Computed values

Formula & Symmetry & Functional & Remark & Result \\
\hline
tetragonal YCo$_{2}$P$_{2}$ & I4/mmm, tetragonal & PET-OMat-S (machine-learned potential) & - & Voigt–Reuss–Hill shear modulus 96.15 GPa; E$_{Hill}$ 238.1 GPa; elastic stiffness c11 279.8 GPa; elastic stiffness c12 77.62 GPa; elastic stiffness c13 102.0 GPa; elastic stiffness c33 239.9 GPa \\
monoclinic Ga$_{2}$TeS$_{4}$ & C2/m, monoclinic & SevenNet-0+D3(BJ) (machine-learned potential) & - & Voigt–Reuss–Hill shear modulus 12.26 GPa; E$_{Hill}$ 29.90 GPa; highest Γ-point phonon frequency of the simulation cell 350.5 cm-1; Hill-averaged Poisson ratio 0.219 \\
tetragonal ordered Cd$_{0.8}$Mg$_{0.2}$Se$_{0.2}$Te$_{0.8}$ & I-4m2, tetragonal & PET-OMAD-S (machine-learned potential) & - & Voigt–Reuss–Hill shear modulus 12.57 GPa; E$_{Hill}$ 34.16 GPa; elastic stiffness c11 61.74 GPa; elastic stiffness c12 24.28 GPa; elastic stiffness c13 35.27 GPa; elastic stiffness c33 49.80 GPa \\
tetragonal PbAl$_{2}$S$_{4}$ & I422, tetragonal & PET-OMat-S (machine-learned potential) & - & Voigt–Reuss–Hill shear modulus 16.05 GPa; E$_{Hill}$ 42.15 GPa; elastic stiffness c11 50.21 GPa; elastic stiffness c12 29.55 GPa; elastic stiffness c13 19.09 GPa; elastic stiffness c33 113.5 GPa \\
tetragonal BeCu$_{2}$Cl$_{4}$ & I-42m, tetragonal & GFN1-xTB (tight binding) & - & Voigt–Reuss–Hill shear modulus 10.05 GPa; E$_{Hill}$ 27.44 GPa; elastic stiffness c11 40.92 GPa; elastic stiffness c12 27.20 GPa; elastic stiffness c13 31.76 GPa; elastic stiffness c33 46.42 GPa \\
orthorhombic Re$_{2}$FeSn$_{3}$ & Cmmm, orthorhombic & r²SCAN & doubtful & Voigt–Reuss–Hill shear modulus 65.93 GPa; E$_{Hill}$ 171.1 GPa; Hill-averaged Poisson ratio 0.297; longitudinal wave speed c$_{L}$ in a polycrystal 4.564 km/s; polycrystalline shear wave velocity 2.451 km/s; Θ$_{D}$ (elastic) 301.3 K \\
monoclinic RbSnTe$_{2}$F & P2$_{1}$/m, monoclinic & PET-MAD-S 1.6 (machine-learned potential) & - & Voigt–Reuss–Hill shear modulus 11.35 GPa; E$_{Hill}$ 28.32 GPa; Hill-averaged Poisson ratio 0.247; longitudinal wave speed c$_{L}$ in a polycrystal 2.568 km/s; polycrystalline shear wave velocity 1.488 km/s; Θ$_{D}$ (elastic) 156.5 K \\
Mg6Au2Pd & P-3m1 & MACE-MPA-0 (machine-learned potential) & - & Voigt–Reuss–Hill shear modulus 17.45 GPa; E$_{Hill}$ 47.51 GPa; elastic stiffness c11 99.70 GPa; elastic stiffness c12 58.36 GPa; elastic stiffness c13 22.56 GPa; elastic stiffness c33 109.9 GPa \\